crystal, space group, system, theory, remark, result
Au2Pd5V(100), "I4/mmm, #139", 9.8 Å thick, HSE06 hybrid DFT, -, magnetic moment 0.23 μB per atom
full-Heusler Ru2SiTi, -, -, HSE06 hybrid DFT, doubtful: it includes the strain energy of another functional's geometry, enthalpy of formation -1.18 eV per atom
CaIn2S3Te, "C2, #5", -, DFT (PBEsol), -, enthalpy of formation -0.84 eV per atom
Al2Cs2O7Sb2(10-10), "P-3m1, #164", 9.9 Å thick, r2SCAN meta-GGA, -, conduction band minimum below the vacuum level 2.69 eV